Computed values

La6SiPb2 (Amm2) by DFT-PBEsol -> calculated E_gap 0.00 eV
GaScRbF7 (Amm2) by WC -> calculated E_gap 4.70 eV
NiAs-type ScTe, -1.6% [11-20] uniaxial strain by DFT-HSE06 -> calculated E_gap 0.00 eV
o-HfO2 (Pca2_1) by LAK -> calculated E_gap 5.09 eV; vs measured: HfO2 (phase not stated): band gap 5.8 eV (approximate value)
Pb3F4Br2 (P-3m1) by CAM-B3LYP -> calculated E_gap 7.18 eV
MoErO4 (I4_1/amd) by DFT-r2SCAN (remark: doubtful) -> calculated E_gap 0.00 eV
Al12Rh3Ir (Imm2), sheared by +3.6% between the [100] and [001] axes by BLYP -> calculated E_gap 0.00 eV
Na3K3Zn2NiO6 (P31m) by DFT-HSE06 -> calculated E_gap 0.00 eV